Relaxed structures from a DFT study of InAs (F-43m); in shear on (001) along [100]

They can include metastable forms, forms that only their symmetry keeps from distorting, and reference structures, such as a clean host or a free molecule. Many lattices were held, and may come from another functional.

The crystal (InAs), relaxed in r2SCAN with its shear strain held at 1.4% and its other strains free:
{"group": "C2", "cell": {"a": 6.109, "b": 6.11, "c": 4.29, "beta": 134.59}, "sites": [["As", "2b", 0, 0.2512, 0.5], ["In", "2a", 0, 0.9988, 0]]}

The crystal (InAs), relaxed in r2SCAN with its shear strain held at 3.5% and its other strains free:
{"group": "C2", "cell": {"a": 6.106, "b": 6.109, "c": 4.246, "beta": 133.94}, "sites": [["As", "2b", 0, 0.7472, 0.5], ["In", "2a", 0, 0.0028, 0]]}

The crystal (InAs), relaxed in r2SCAN with its shear strain held at 7% and its other strains free:
{"group": "C2", "cell": {"a": 6.092, "b": 6.095, "c": 4.177, "beta": 132.69}, "sites": [["As", "2b", 0, 0.7444, 0.5], ["In", "2a", 0, 0.0056, 0]]}

The crystal (InAs), relaxed in r2SCAN with its shear strain held at 10.5% and its other strains free:
{"group": "C2", "cell": {"a": 6.071, "b": 6.079, "c": 4.111, "beta": 131.32}, "sites": [["As", "2b", 0, 0.7416, 0.5], ["In", "2a", 0, 0.0084, 0]]}

The crystal (InAs), relaxed in r2SCAN with its shear strain held at 14% and its other strains free:
{"group": "C2", "cell": {"a": 6.045, "b": 6.054, "c": 4.053, "beta": 129.81}, "sites": [["As", "2b", 0, 0.7388, 0.5], ["In", "2a", 0, 0.0112, 0]]}

The crystal (InAs), relaxed in r2SCAN with its shear strain held at 17.5% and its other strains free:
{"group": "C2", "cell": {"a": 5.998, "b": 6.044, "c": 3.994, "beta": 128.1}, "sites": [["As", "2b", 0, 0.7361, 0.5], ["In", "2a", 0, 0.0139, 0]]}

The crystal (InAs), relaxed in r2SCAN with its shear strain held at 21% and its other strains free:
{"group": "C2", "cell": {"a": 5.937, "b": 6.033, "c": 3.937, "beta": 126.23}, "sites": [["As", "2b", 0, 0.7335, 0.5], ["In", "2a", 0, 0.0165, 0]]}

The crystal (InAs), relaxed in r2SCAN with its shear strain held at 24.5% and its other strains free:
{"group": "C2", "cell": {"a": 5.852, "b": 6.04, "c": 3.881, "beta": 124.13}, "sites": [["As", "2b", 0, 0.7308, 0.5], ["In", "2a", 0, 0.0192, 0]]}

The crystal (InAs), relaxed in r2SCAN with its shear strain held at 28% and its other strains free:
{"group": "C2", "cell": {"a": 5.734, "b": 6.067, "c": 3.821, "beta": 121.77}, "sites": [["As", "2b", 0, 0.7279, 0.5], ["In", "2a", 0, 0.0221, 0]]}

The crystal (InAs), relaxed in r2SCAN with its shear strain held at 31.5% and its other strains free:
{"group": "C2", "cell": {"a": 4.33, "b": 6.985, "c": 3.613, "beta": 109.45}, "sites": [["As", "2b", 0, 0.7268, 0.5], ["In", "2a", 0, 0.0232, 0]]}

The crystal (InAs), relaxed in r2SCAN with its shear strain held at 29.75% and its other strains free:
{"group": "C2", "cell": {"a": 5.661, "b": 6.089, "c": 3.789, "beta": 120.48}, "sites": [["As", "2b", 0, 0.7264, 0.5], ["In", "2a", 0, 0.0236, 0]]}

The crystal (InAs), relaxed in r2SCAN with its shear strain held at 30.63% and its other strains free:
{"group": "C2", "cell": {"a": 5.612, "b": 6.112, "c": 3.77, "beta": 119.74}, "sites": [["As", "2b", 0, 0.7257, 0.5], ["In", "2a", 0, 0.0243, 0]]}

The crystal (InAs), relaxed in PBEsol with its shear strain held at 1.4% and its other strains free:
{"group": "C2", "cell": {"a": 6.086, "b": 6.086, "c": 4.274, "beta": 134.59}, "sites": [["As", "2b", 0, 0.2512, 0.5], ["In", "2a", 0, 0.9988, 0]]}

The crystal (InAs), relaxed in PBEsol with its shear strain held at 3.5% and its other strains free:
{"group": "C2", "cell": {"a": 6.083, "b": 6.082, "c": 4.231, "beta": 133.92}, "sites": [["As", "2b", 0, 0.7471, 0.5], ["In", "2a", 0, 0.0029, 0]]}

The crystal (InAs), relaxed in PBEsol with its shear strain held at 7% and its other strains free:
{"group": "C2", "cell": {"a": 6.068, "b": 6.074, "c": 4.16, "beta": 132.7}, "sites": [["As", "2b", 0, 0.7441, 0.5], ["In", "2a", 0, 0.0059, 0]]}

The crystal (InAs), relaxed in PBEsol with its shear strain held at 10.5% and its other strains free:
{"group": "C2", "cell": {"a": 6.044, "b": 6.06, "c": 4.094, "beta": 131.31}, "sites": [["As", "2b", 0, 0.7412, 0.5], ["In", "2a", 0, 0.0088, 0]]}

The crystal (InAs), relaxed in PBEsol with its shear strain held at 14% and its other strains free:
{"group": "C2", "cell": {"a": 6.013, "b": 6.041, "c": 4.032, "beta": 129.78}, "sites": [["As", "2b", 0, 0.7383, 0.5], ["In", "2a", 0, 0.0117, 0]]}

The crystal (InAs), relaxed in PBEsol with its shear strain held at 17.5% and its other strains free:
{"group": "C2", "cell": {"a": 5.96, "b": 6.031, "c": 3.971, "beta": 128.05}, "sites": [["As", "2b", 0, 0.7353, 0.5], ["In", "2a", 0, 0.0147, 0]]}

The crystal (InAs), relaxed in PBEsol with its shear strain held at 21% and its other strains free:
{"group": "C2", "cell": {"a": 5.893, "b": 6.028, "c": 3.91, "beta": 126.16}, "sites": [["As", "2b", 0, 0.7323, 0.5], ["In", "2a", 0, 0.0177, 0]]}

The crystal (InAs), relaxed in PBEsol with its shear strain held at 24.5% and its other strains free:
{"group": "C2", "cell": {"a": 5.814, "b": 6.03, "c": 3.846, "beta": 124.2}, "sites": [["As", "2b", 0, 0.7288, 0.5], ["In", "2a", 0, 0.0212, 0]]}

The crystal (InAs), relaxed in PBEsol with its shear strain held at 28% and its other strains free:
{"group": "C2", "cell": {"a": 5.751, "b": 6.015, "c": 3.78, "beta": 122.36}, "sites": [["As", "2b", 0, 0.7245, 0.5], ["In", "2a", 0, 0.0255, 0]]}

The crystal (InAs), relaxed in PBEsol with its shear strain held at 31.5% and its other strains free:
{"group": "C2", "cell": {"a": 5.771, "b": 5.963, "c": 3.706, "beta": 121.33}, "sites": [["As", "2b", 0, 0.7182, 0.5], ["In", "2a", 0, 0.0318, 0]]}

The crystal (InAs), relaxed in PBEsol with its shear strain held at 29.75% and its other strains free:
{"group": "C2", "cell": {"a": 5.769, "b": 5.981, "c": 3.744, "beta": 121.91}, "sites": [["As", "2b", 0, 0.7212, 0.5], ["In", "2a", 0, 0.0288, 0]]}

The crystal (InAs), relaxed in PBEsol with its shear strain held at 28.88% and its other strains free:
{"group": "C2", "cell": {"a": 5.743, "b": 6.008, "c": 3.765, "beta": 121.96}, "sites": [["As", "2b", 0, 0.7233, 0.5], ["In", "2a", 0, 0.0267, 0]]}

The crystal (InAs), relaxed in PBEsol with its shear strain held at 26.87% and its other strains free:
{"group": "C2", "cell": {"a": 5.779, "b": 6.01, "c": 3.804, "beta": 123.0}, "sites": [["As", "2b", 0, 0.7258, 0.5], ["In", "2a", 0, 0.0242, 0]]}

The crystal (InAs), relaxed in RPBE with its shear strain held at 1.4% and its other strains free:
{"group": "Imm2", "cell": {"a": 4.392, "b": 4.454, "c": 6.256}, "sites": [["As", "2b", 0, 0.5, 0.751], ["In", "2a", 0, 0, 0.999]]}

The crystal (InAs), relaxed in RPBE with its shear strain held at 3.5% and its other strains free:
{"group": "C2", "cell": {"a": 6.253, "b": 6.254, "c": 4.347, "beta": 133.95}, "sites": [["As", "2b", 0, 0.7474, 0.5], ["In", "2a", 0, 0.0026, 0]]}

The crystal (InAs), relaxed in RPBE with its shear strain held at 7% and its other strains free:
{"group": "C2", "cell": {"a": 6.236, "b": 6.248, "c": 4.276, "beta": 132.69}, "sites": [["As", "2b", 0, 0.7449, 0.5], ["In", "2a", 0, 0.0051, 0]]}

The crystal (InAs), relaxed in RPBE with its shear strain held at 10.5% and its other strains free:
{"group": "C2", "cell": {"a": 6.219, "b": 6.232, "c": 4.21, "beta": 131.34}, "sites": [["As", "2b", 0, 0.7425, 0.5], ["In", "2a", 0, 0.0075, 0]]}

The crystal (InAs), relaxed in RPBE with its shear strain held at 14% and its other strains free:
{"group": "C2", "cell": {"a": 6.192, "b": 6.217, "c": 4.148, "beta": 129.85}, "sites": [["As", "2b", 0, 0.74, 0.5], ["In", "2a", 0, 0.01, 0]]}

The crystal (InAs), relaxed in RPBE with its shear strain held at 17.5% and its other strains free:
{"group": "C2", "cell": {"a": 6.152, "b": 6.204, "c": 4.091, "beta": 128.18}, "sites": [["As", "2b", 0, 0.7375, 0.5], ["In", "2a", 0, 0.0125, 0]]}

The crystal (InAs), relaxed in RPBE with its shear strain held at 21% and its other strains free:
{"group": "C2", "cell": {"a": 6.092, "b": 6.202, "c": 4.034, "beta": 126.31}, "sites": [["As", "2b", 0, 0.735, 0.5], ["In", "2a", 0, 0.015, 0]]}

The crystal (InAs), relaxed in RPBE with its shear strain held at 24.5% and its other strains free:
{"group": "C2", "cell": {"a": 6.006, "b": 6.221, "c": 3.975, "beta": 124.24}, "sites": [["As", "2b", 0, 0.7326, 0.5], ["In", "2a", 0, 0.0174, 0]]}

The crystal (InAs), relaxed in RPBE with its shear strain held at 31.5% and its other strains free:
{"group": "C2", "cell": {"a": 5.504, "b": 6.505, "c": 3.81, "beta": 117.63}, "sites": [["As", "2b", 0, 0.7283, 0.5], ["In", "2a", 0, 0.0217, 0]]}

The crystal (InAs), relaxed in RPBE with its shear strain held at 30.63% and its other strains free:
{"group": "C2", "cell": {"a": 5.651, "b": 6.4, "c": 3.848, "beta": 119.03}, "sites": [["As", "2b", 0, 0.7288, 0.5], ["In", "2a", 0, 0.0212, 0]]}

The crystal (InAs), relaxed in RPBE with its shear strain held at 29.75% and its other strains free:
{"group": "C2", "cell": {"a": 5.72, "b": 6.355, "c": 3.87, "beta": 119.91}, "sites": [["As", "2b", 0, 0.7294, 0.5], ["In", "2a", 0, 0.0206, 0]]}

The crystal (InAs), relaxed in RPBE with its shear strain held at 28% and its other strains free:
{"group": "C2", "cell": {"a": 5.843, "b": 6.289, "c": 3.911, "beta": 121.54}, "sites": [["As", "2b", 0, 0.7305, 0.5], ["In", "2a", 0, 0.0195, 0]]}
